DFT results

alpha-Al2O3 in R-3c, Ca on Al's site next to a vacancy of Al, charge -3, spin 1/2, about C1 symmetry, nucleus: Al with 6 O at 1.83 to 1.98 Å, 1.83 Å from the atom with the most spin; DD-PBE0 on HSE06 geometries; quadrupole coupling eQVzz/h of ²⁷Al -4.69 MHz; net spin on the atom (in its Voronoi cell) -0.008 electrons
aluminium nitride, (C_N–B_Al) defect complex, charge 0, spin 1/2, about C1 symmetry, nucleus: Al with 3 N at 1.87 to 1.88 Å and 1 C at 2.10 Å, 2.1 Å from the atom with the most spin; DD-PBE0 on HSE06 geometries; quadrupole coupling eQVzz/h of ²⁷Al 10.7 MHz; net spin on the atom (in its Voronoi cell) 0.088 electrons